We ran PBEsol on the Al_{i} defect in monoclinic gallium oxide (net charge +3 e) and found that its d(Al–O) for the 5th–6th nearest O atoms is 2.15 Å, its k_stretch(Al–O) for the 5th–6th nearest O is -1.6 eV/Å², its shortest Al–Ga interatomic distance is 2.51 Å and its k_stretch(Al–Ga) for the nearest Ga is 7.6 eV/Å².